Calculated properties

## C2H4N4O (space group P21/c, monoclinic)
r2SCAN+rVV10 shifted to the HSE06 gap results
E_onset (direct absorption, α = 1/μm): 5.61 eV
theoretical blueshift of the absorption onset from the bandgap: 0.22 eV
E_onset (direct absorption, α = 10/μm): 5.83 eV
589 nm absorption coefficient due to k-conserving transitions: 0.00 per μm
limiting efficiency of a 0.5-micrometre-thick solar cell based on the direct absorption spectrum: 0.0 %